Computed values

With transition-state theory on rev-vdW-DF2//r²SCAN+rVV10, we obtain for the reaction NH3(g) → NH2* + H* (dissociative adsorption) at neighbouring atoms of two dimers in one row (bare Si and bare Si) on clean Si(001)-2x1 (2.36 nm² supercell) (remark: r2SCAN+rVV10 missed its lab check on barriers; the path was followed in a higher electronic state) a base-10 logarithm of the per-site rate (s⁻¹, per free site) of barrier crossing from the gas at 1 Torr and 600 °C of 4.9, a base-10 logarithm of the per-site rate (s⁻¹, per free site) of barrier crossing from the gas at 1 Torr and 800 °C of 4.4, a base-10 logarithm of the per-site rate (s⁻¹, per free site) of barrier crossing from the gas at 1 Torr and 1000 °C of 4.1, a common logarithm of the rate constant in s⁻¹ for the adsorbed reactant to cross the barrier at 400 °C of 6.4, a common logarithm of the rate constant in s⁻¹ for the adsorbed reactant to cross the barrier at 600 °C of 7.8 and a common logarithm of the rate constant in s⁻¹ for the adsorbed reactant to cross the barrier at 800 °C of 8.7.